First-principles data

TmPt4Al [I4/mmm], element: Al / r²SCAN / mean Al 2p3/2 core-level shift due to screening: 0.56 eV